First-principles data

formula & space group & case & theory & remark & result \\
\hline
amorphous SiO₂ surface with 4.1 OH groups per nm² & - & gain peak (mostly the O-H stretch of OH bonded to Si; the lower in wavenumber of 2 such) in the infrared difference spectrum (after less before, reacting groups only, field normal to the surface, 20 cm-1 line width) of the step O-H* + O-Ru(C5H5)* → (O)2Ru* + CpH (earlier: RuCp2 binds at O-H and loses Cp as CpH), A_cell = 1.5 nm² & r2SCAN+rVV10 & such values missed their lab check in r2SCAN+rVV10; one small patch, and a learned potential made the glass; the product may have lower forms & harmonic vibrational frequency 3827 1/cm \\
amorphous InGaZnO₄ surface with 6.9 OH groups per nm² & - & band of the O-H stretch of weakly hydrogen-bonded OH bonded to Ga (one mode per cell) at the reacting site before the step O-H* + HfCl4 → O-HfCl3* + HCl, A_cell = 1.2 nm² & rev-vdW-DF2 & such values missed their lab check in r2SCAN+rVV10; one small patch, and a learned potential made the glass & harmonic vibrational frequency 3661 1/cm \\
baddeleyite-type HfO₂ & - & substitutional lithium impurity at the hafnium site, charge -1, C1 symmetry, local vibrational mode: the only one, mainly a stretch of O-O & HSE06 at r2SCAN's lattice & its lab check passed, but had no case like this; may lie within the host's longitudinal optical band & harmonic frequency 952 1/cm \\
zinc-blende CdTe & F-43m & Cl on Te's site next to interstitial H, charge 0, Cs symmetry, local vibrational mode: the 2nd highest of 4, a bend or wag of H across its bonds to Cd and Cd & RPBE at r2SCAN's lattice & - & harmonic vibrational frequency (64-site supercell, single k-point) 569 1/cm \\
Si(110) covered with hydrogen except at the reacting site & - & band of the Si-H stretch of SiH3 bonded to Ge (one mode per cell) at the reacting site after the step Si2H6(g) → SiH3* + SiH3* (at two bonded surface atoms (bare Si and bare Ge)), A_cell = 1.3 nm² & rev-vdW-DF2 & the product may have lower forms & harmonic vibrational frequency 2178 1/cm \\
cubic Y2O3 & Ia-3 & Zr on Y's site next to interstitial H, charge 0, C1 symmetry, local vibrational mode: the 2nd highest of 3 & HSE06 at r2SCAN's lattice & - & harmonic frequency 1109 1/cm \\
ZB AsGa & - & pair made of a substitutional oxygen impurity at the arsenic site and a substitutional oxygen impurity at the arsenic site, charge +2, C2v symmetry, local vibrational mode: the highest of 6, shared by the defect's O and O & PBEsol at r2SCAN's lattice & - & harmonic vibrational frequency (64-site supercell, single k-point) 429 1/cm \\
β-Ga₂O₃ & - & pair made of a substitutional beryllium impurity at the gallium site and a substitutional iron impurity at the gallium site, charge 0, at a 6-fold site of Ga and a 4-fold site of Ga, C1 symmetry, local vibrational mode: the highest of 2 & RPBE at r2SCAN's lattice & its lab check passed, but had no case like this & harmonic frequency 871 1/cm \\
uncovered (0001) face of ruthenium & - & band of the C-C stretch of CH3 bonded to C (mixed with the symmetric N-C stretch of CH bonded to two C and N; Ru-N stretch of N bonded to two C and Ru; the 4th highest in wavenumber of 4 such; one mode per cell) at the reacting site after the step SiH3(NiPr2) → SiH3* + NiPr2*, A_cell = 1.0 nm² & GGA-PBEsol & such values missed their lab check in r2SCAN+rVV10; the product may have lower forms & harmonic vibrational frequency 779 1/cm \\
germanium (100)-(2×1) surface with one OH group and one hydrogen atom per dimer and the groups lined up on one side of the row & - & band of the antisymmetric N-C stretch of CH3 bonded to N (3 modes per cell) at the reacting site after the step O-H* + Hf(NMe2)4 → O-Hf(NMe2)3* + HNMe2, A_cell = 1.3 nm² & rev-vdW-DF2 & the product may have lower forms & intensity-weighted harmonic frequency ΣI_iω_i/ΣI_i 1145 1/cm \\
2H-S₂W & - & pair made of a substitutional carbon impurity at the sulfur site and a vacancy on the sulfur sublattice, 2H polytype, at the measured lattice, charge 0, C3v symmetry, local vibrational mode: the highest of 2, 2-fold degenerate & GGA-PBEsol & - & harmonic frequency 768 1/cm \\
hydroxyl-terminated α-Al₂O₃(0001) (15.3 μ-OH/nm²) & - & band of the wag of CH2 bonded to two C (one mode per cell) at the reacting site after the step O-H* + Si(nPr)Cl3 → O-Si(nPr)Cl2* + HCl, A_cell = 1.4 nm² & GGA-PBEsol & such values missed their lab check in r2SCAN+rVV10; the product may have lower forms & harmonic vibrational frequency 1310 1/cm \\
zinc-blende GaP & F-43m & O on P's site next to interstitial H, charge 0, C3v symmetry, local vibrational mode: the highest of 4, mainly a stretch of Ga-H & r²SCAN & the cell may be too small & harmonic frequency 2133 1/cm; harmonic vibrational frequency (64-site supercell, single k-point) 2108 1/cm; harmonic frequency with the defect's H replaced by D 1517 1/cm \\
zircon-type HfO₄Si & - & pair made of a substitutional lanthanum impurity at the hafnium site and a substitutional phosphorus impurity at the silicon site, charge 0, C2v symmetry, local vibrational mode: the only one & HSE06 at r2SCAN's lattice & its lab check passed, but had no case like this; may lie within the host's longitudinal optical band & harmonic frequency 1148 1/cm \\
wurtzite GaN & P6₃mc & pair made of a substitutional boron impurity at the gallium site and a substitutional sulfur impurity at the nitrogen site, charge +1, Cs symmetry, local vibrational mode: the highest of 8 & RPBE at r2SCAN's lattice & - & harmonic frequency 827 1/cm \\
uncovered (111) face of iridium & - & band of the C-H stretch of CH bonded to two C and Ir (the lower in wavenumber of 2 such; one mode per cell) at the reacting site before the step C5H5* + H* → CpH (earlier: CpH dissociates at a bond to H), A_cell = 1.0 nm² & r2SCAN+rVV10 & such values missed their lab check in r2SCAN+rVV10 & harmonic vibrational frequency 3110 1/cm; anharmonicity-corrected wavenumber (Morse model) 2978 1/cm; harmonic wavenumber with deuterium substituted for hydrogen 2292 1/cm \\